Computed values

F6NiZr (R-3) by r2SCAN+U => minimum Ni–F interatomic distance 2.00 Å, minimum Zr–F interatomic distance 2.02 Å
Cs2TlZn2F7 (I4/mmm) by DFT-r2SCAN => minimum Zn–F interatomic distance 1.99 Å, minimum Tl–F interatomic distance 2.92 Å, minimum Cs–F interatomic distance 2.98 Å
Al24La4Pt9 (P-1) by DFT-r2SCAN => minimum Pt–Al interatomic distance 2.53 Å, minimum La–Al interatomic distance 3.13 Å
In11Sn (P6/mmm) by DFT-r2SCAN => minimum In–In interatomic distance 3.10 Å, minimum Sn–Sn interatomic distance 3.20 Å
BaK2O12Pu3 (P-1) by DFT-r2SCAN => minimum Pu–O interatomic distance 1.80 Å, minimum K–O interatomic distance 2.72 Å, minimum Ba–O interatomic distance 2.87 Å
Ag4CaMg (F-43m) by DFT-r2SCAN => minimum Ag–Ag interatomic distance 2.78 Å, minimum Mg–Ag interatomic distance 3.27 Å, minimum Ca–Ag interatomic distance 3.28 Å
Sr2La14Cu5Zn3O32 (Pm) by DFT-r2SCAN => minimum Cu–O interatomic distance 1.89 Å, minimum Zn–O interatomic distance 1.93 Å, minimum La–O interatomic distance 2.24 Å, minimum Sr–O interatomic distance 2.42 Å
Co2O4Rb5 (P-1) by DFT-r2SCAN => minimum Co–O interatomic distance 1.75 Å, minimum Rb–O interatomic distance 2.82 Å
Bi5SbSr8 (I-4) by r2SCAN+rVV10 => minimum Sr–Sb interatomic distance 3.34 Å, minimum Sr–Bi interatomic distance 3.38 Å
Ag2Ba5P (C2/c) by DFT-r2SCAN => minimum Ba–P interatomic distance 3.15 Å, minimum Ba–Ag interatomic distance 3.33 Å
Y5SbS5 (C2/m) by r2SCAN+rVV10 => minimum Y–S interatomic distance 2.72 Å, minimum Y–Sb interatomic distance 2.83 Å
Tm2Ni3Si5 (Ibam) by DFT-r2SCAN => minimum Ni–Si interatomic distance 2.24 Å, minimum Tm–Si interatomic distance 2.82 Å
Cs2GeOSSe (C2/m) by r2SCAN+rVV10 => minimum Ge–O interatomic distance 1.84 Å, minimum Ge–S interatomic distance 2.15 Å, minimum Ge–Se interatomic distance 2.29 Å, minimum Cs–O interatomic distance 3.33 Å, minimum Cs–S interatomic distance 3.43 Å
Cl3EuIn (Cmcm) by r2SCAN+rVV10 => minimum Eu–Cl interatomic distance 2.83 Å, minimum In–Cl interatomic distance 3.06 Å
C22H14Br2F4N6O2Zn (C2) by r2SCAN+rVV10 => minimum N–H interatomic distance 1.02 Å, minimum C–H interatomic distance 1.08 Å, minimum C–O interatomic distance 1.22 Å, minimum C–N interatomic distance 1.32 Å, minimum C–F interatomic distance 1.35 Å, minimum Zn–N interatomic distance 2.06 Å
Cu4NiRh (P4/mmm) by DFT-r2SCAN => minimum Ni–Cu interatomic distance 2.47 Å, minimum Cu–Cu interatomic distance 2.52 Å, minimum Rh–Rh interatomic distance 2.58 Å